Calculated properties

formula & functional & remark & shortest bond from adsorbate Al to surface Ru [Å] & shortest bond from adsorbate Al to surface Al [Å] & shortest bond from adsorbate C to surface Ru [Å] & shortest bond from adsorbate H to surface Ru [Å] & shortest bond from adsorbate Cl to surface Ru [Å] & shortest bond from adsorbate Cl to surface Al [Å] \\
\hline
Al(CH₃)₂Cl₂* on Al/Ru-terminated RuAl(110) & rev-vdW-DF2 & a bond is so stretched that an adsorbate may be little more than its pieces; some starts fell apart, so it may be short-lived & 2.51 & 2.71 & 2.22 & 1.84 & 2.56 & 2.54 \\